* monoclinic Ba3O8Sr3Ti [C2/m]: DFT-HSE06 (remark: doubtful) hole mass (harmonic mean over directions) 0.975 m_e
* triclinic ordered Hg0.5Zn0.5Se [P1], Vac_{Zn}⁰ (site 1 of 2), 32-atom supercell, referenced to the pure elements: PET-OMAD-S (machine-learned potential) formation energy 2.73 eV
* tetragonal Fe2GaTi3 [P4/mmm], (110) surface plane, 8.2 Å thick film: DFT-r2SCAN density of states within about 0.2 eV of the Fermi level 0.593 states/eV per atom
* orthorhombic AsSbSr2Zn [Cmc2_1]: WC volume 29.2 Å³ per atom